DFT results

[r2SCAN+rVV10//rev-vdW-DF2] H2 on Si-terminated tetragonal WSi2(112) with 9.6 preadsorbed N atoms per nm², 1.24 nm² surface supercell (remark: the same calculation in rev-vdW-DF2 missed its lab check on clean surfaces; the surface itself rearranges; the layer rearranges into a lower form than its reference; may include a further rebuilding of the surface): surface binding energy of the adsorbate, E_b (negative if bound) = -0.10 eV, adsorption energy relative to that on the clean surface (positive = destabilized) = -0.04 eV
[RPBE//rev-vdW-DF2] Al(N(CH3)2)Br2(ads) on Al-terminated ZrAl3(110) in the D0₂₃ structure (remark: the same calculation in rev-vdW-DF2 missed its lab check): surface binding energy of the adsorbate, E_b (negative if bound) = -1.52 eV, formation energy (reference states: Al(s), HBr(g), CH4(g), NH3(g), H2(g)) = -1.50 eV
[rev-vdW-DF2] SiHCl3 on NbSi2(10-12) with Si termination and an Cl precoverage of 9.1 per nm², 1.53 nm² surface supercell (remark: this method missed its lab check on clean surfaces; the surface itself rearranges; the layer rearranges into a lower form than its reference; an adsorbed state may be short-lived; the layer has a lower arrangement that the search missed; the search may have missed a lower arrangement of the layer; may include a further rebuilding of the surface): surface binding energy of the adsorbate, E_b (negative if bound) = -0.35 eV, adsorption energy relative to that on the clean surface (positive = destabilized) = 0.04 eV
[r2SCAN+rVV10] SiMe2(NMe2)2 adsorbed on bare β-Si3N4(0001), not dissociated, surface concentration 0.67E14 cm-2 (remark: not checked against measurements; the surface is metastable, as it has a lower form; at best metastable, as a reacted form is lower in r2SCAN+rVV10): adsorption energy, negative when adsorption is favourable = -3.59 eV
[rev-vdW-DF2] Cl atom on the mixed Al/Rh-terminated RhAl(110) surface bearing 7.9 CH/nm², 1.01 nm² surface supercell (remark: this method missed its lab check on clean surfaces; the surface itself rearranges; the search may have missed a lower arrangement of the layer): surface binding energy of the adsorbate, E_b (negative if bound) = -3.61 eV, adsorption energy relative to that on the clean surface (positive = destabilized) = -0.07 eV
[RPBE//rev-vdW-DF2] HCHO on EtCp-precovered Mo(110) (2.3 EtCp/nm²), 1.75 nm² surface supercell (remark: the same calculation in rev-vdW-DF2 missed its lab check on clean surfaces): surface binding energy of the adsorbate, E_b (negative if bound) = -1.21 eV
[RPBE//rev-vdW-DF2] AlH(CH3)2 adsorbed on Al-terminated Al3Ti(110) precovered with 8.6 CH3 per nm², 1.4 nm² cell (remark: the same calculation in rev-vdW-DF2 missed its lab check on clean surfaces; an adsorbed state may be short-lived; the layer has a lower arrangement that the search missed; the layer is metastable): surface binding energy of the adsorbate, E_b (negative if bound) = 0.07 eV
[rev-vdW-DF2] adsorbed AlH2I on the Al/Cu-terminated (001) facet of the η2 phase of CuAl (lattice parameters a > c > b) (remark: this method missed its lab check): surface binding energy of the adsorbate, E_b (negative if bound) = -2.21 eV, formation energy with Al(s), HI(g) and H2(g) as reference states = -2.27 eV
[rev-vdW-DF2//r2SCAN+rVV10] NMe3 adsorbed on Si(111), with one H on each top Si atom, not dissociated, surface concentration 0.87E14 cm-2 (remark: not checked against measurements): adsorption energy, negative when adsorption is favourable = -0.31 eV
[rev-vdW-DF2] CH3 on the (211) surface of iridium precovered with 1.8 CH2CHCH2 species per nm², 1.09 nm² surface supercell (remark: this method missed its lab check on clean surfaces): surface binding energy of the adsorbate, E_b (negative if bound) = -2.56 eV, adsorption energy relative to that on the clean surface (positive = destabilized) = 0.15 eV
[ωB97M-V//r2SCAN+rVV10] C2H6 adsorbed on an amorphous Al2O3 surface carrying 7.2 F per nm², not dissociated, surface concentration 0.90E14 cm-2 (remark: not checked against measurements; one small patch, and a learned potential made the glass; the surface is metastable, as it has a lower form): adsorption energy, negative when adsorption is favourable = -0.37 eV
[RPBE-D3//r2SCAN+rVV10] Zr(NMe2)4 adsorbed on hydroxylated β-Ga2O3(010), with 5.8 terminal OH and 5.8 bridging OH per nm², not dissociated, surface concentration 0.73E14 cm-2 (remark: not checked against measurements; at best metastable, as a reacted form is lower in r2SCAN+rVV10): adsorption energy, negative when adsorption is favourable = -1.55 eV
[vdW-DF2] aniline/Re(0001) adsorption system with a clean substrate surface, not dissociated, surface concentration 0.95E14 cm-2 (remark: the same calculation in r2SCAN+rVV10 missed its lab check): adsorption energy, negative when adsorption is favourable = -1.01 eV
[r2SCAN+rVV10//rev-vdW-DF2] SiH3Cl on Ni/Si-terminated NiSi(111) + 1.3 iPr-amd/nm² precoverage, 1.54 nm² cell, iPr-amd: N,N'-diisopropylacetamidinate (remark: the same calculation in rev-vdW-DF2 missed its lab check on clean surfaces; an adsorbed state may be short-lived): surface binding energy of the adsorbate, E_b (negative if bound) = -0.48 eV
[rev-vdW-DF2//r2SCAN+rVV10] ZrCl4 adsorbed on diamond(111), with one H on each top C atom, coverage 1.14 per nm², intact (remark: not checked against measurements): adsorption energy, negative when adsorption is favourable = -0.35 eV
[rev-vdW-DF2//r2SCAN+rVV10] SiMe3(NHSiMe3) adsorbed on hydroxylated hexagonal La2O3(0001), with 10.0 OH per nm², coverage 0.83 per nm², intact (remark: not checked against measurements; one of several forms of this termination; the surface is metastable, as it has a lower form; a bond of the surface opens): adsorption energy, negative when adsorption is favourable = -0.87 eV
[ωB97M-V//r2SCAN+rVV10] RuCp2 adsorbed on GaN(10-10), with one OH on each top Ga and one H on each top N, not dissociated, surface concentration 1.01E14 cm-2 (remark: not checked against measurements): adsorption energy, negative when adsorption is favourable = -0.67 eV
[optB88-vdW//rev-vdW-DF2] CoCl2 on Co/Si-terminated CoSi(100) with 3.4 preadsorbed N(CH3)2 per nm², 1.17 nm² surface supercell (remark: the same calculation in rev-vdW-DF2 missed its lab check on clean surfaces): surface binding energy of the adsorbate, E_b (negative if bound) = -3.28 eV, adsorption energy relative to that on the clean surface (positive = destabilized) = 0.57 eV
[RPBE-D3//r2SCAN+rVV10] SiI4/m-HfO2(-111) (clean surface), not dissociated, surface concentration 0.76E14 cm-2 (remark: not checked against measurements; at best metastable, as a reacted form is lower in r2SCAN+rVV10): adsorption energy, negative when adsorption is favourable = -0.85 eV
[RPBE-D3//r2SCAN+rVV10] MoF6 on pristine cubic (bixbyite) In2O3(111), not dissociated, surface concentration 0.56E14 cm-2 (remark: not checked against measurements; partly dissociated, with a bond stretched by over 18%; at best metastable, as a reacted form is lower in r2SCAN+rVV10; a bond of the surface opens): adsorption energy, negative when adsorption is favourable = -1.17 eV
[r2SCAN+rVV10//rev-vdW-DF2] CH3CH(CH3)OH adsorbed on Ru(0001) precovered with 2.9 tmm per nm², 1.02 nm² cell, tmm: trimethylenemethane (remark: the same calculation in rev-vdW-DF2 missed its lab check on clean surfaces): surface binding energy of the adsorbate, E_b (negative if bound) = -0.40 eV
[rev-vdW-DF2] Al(CH3)3 adsorbed on Al-terminated θ-CuAl2(001) precovered with 3.8 (Cp) per nm², 1.83 nm² surface supercell (remark: this method missed its lab check on clean surfaces; the surface itself rearranges; the search may have missed a lower arrangement of the layer): surface binding energy of the adsorbate, E_b (negative if bound) = -0.83 eV
[r2SCAN+rVV10] adsorbed O3 on fluorinated bixbyite-phase Y2O3(111) with an F density of 9.3 nm⁻², not dissociated, surface concentration 0.52E14 cm-2 (remark: not checked against measurements; the gap nearly closes, so it's sensitive to the cell and method; one of several forms of this termination): adsorption energy, negative when adsorption is favourable = -0.90 eV
[ωB97M-V//r2SCAN+rVV10] pyridine adsorbed on InP(100)-(2×2), ending in P dimers with one H each, coverage 0.72 per nm², intact (remark: not checked against measurements): adsorption energy, negative when adsorption is favourable = -0.77 eV